First-principles data

PW6B95-D3(BJ)//ωB97X-D3(BJ) gives the gas-phase adduct of BCl₃ with (CH₃)₂NNH₂ preceding protonolysis to BCl₂NHN(CH₃)₂ and HCl (singlet) (remark: not checked against measurements) a H<sub>rel</sub> (298 K, separated reactants as zero) of -109.0 kJ/mol. r2SCAN-D4//ωB97X-D3(BJ) predicts that the reactant complex of the gas-phase reaction WCl5 + cyclo[NHSiH2NHSiH2] → W(cyclo[NSiH2NHSiH2])Cl4 + HCl (doublet; second reactant: a molecular model of a silazane ring of two Si; surface modeled: silicon nitride) (remark: not checked against measurements; a structure keeps a stray imaginary mode; strong spin-orbit coupling is left out) has a H<sub>rel</sub> (298 K, separated reactants as zero) of -95.5 kJ/mol. r2SCAN-D4//ωB97X-D3(BJ) predicts that the product complex of the gas-phase protolysis Ir(acac)(CO)2 + N2H4 → Ir(NH2NH)(CO)2 + Hacac (singlet; Hacac: acetylacetone (enol), acac: acetylacetonate) (remark: not checked against measurements) has a H<sub>rel</sub> (298 K, separated reactants as zero) of 29.2 kJ/mol. r2SCAN-D4//ωB97X-D3(BJ) predicts that the pre-reaction complex of the gas-phase protolysis SiCl<sub>4</sub> + N<sub>2</sub>H<sub>4</sub> → SiCl<sub>3</sub>NHNH<sub>2</sub> + HCl (singlet) (remark: not checked against measurements) has a H<sub>rel</sub> (298 K, separated reactants as zero) of -29.9 kJ/mol. PBE0-D3(BJ)//ωB97X-D3(BJ) gives the reactant complex of the gas-phase abstraction Ru(C6H6)(chd) + H → Ru(cyclo[CH2CHCHCHCHCH])(C6H6) + H2 (doublet; chd: 1,3-cyclohexadiene) (remark: not checked against measurements) a H<sub>rel</sub> (298 K, separated reactants as zero) of -66.1 kJ/mol. ωB97M-V//ωB97X-D3(BJ) gives the gas-phase TaI₅···AlCl₃ adduct formed prior to ligand exchange to TaClI₄ and AlCl₂I (singlet) (remark: not checked against measurements) a H<sub>rel</sub> (298 K, separated reactants as zero) of -58.3 kJ/mol. PBE0-D3(BJ)//ωB97X-D3(BJ) predicts that the reactant complex of the gas-phase ligand exchange WF6 + AlH3 → WHF5 + AlH2F (singlet) (remark: not checked against measurements) has a H<sub>rel</sub> (298 K, separated reactants as zero) of -16.9 kJ/mol. PBE0-D3(BJ)//ωB97X-D3(BJ) predicts that the reactant complex of the gas-phase reaction HfCp2Cl2 + SiH(OSiH3)3 → Hf(Si(OSiH3)3)Cp2Cl + HCl (singlet; second reactant: a molecular model of a hydride; surface modeled: silica) (remark: not checked against measurements) has a H<sub>rel</sub> (298 K, separated reactants as zero) of -28.3 kJ/mol.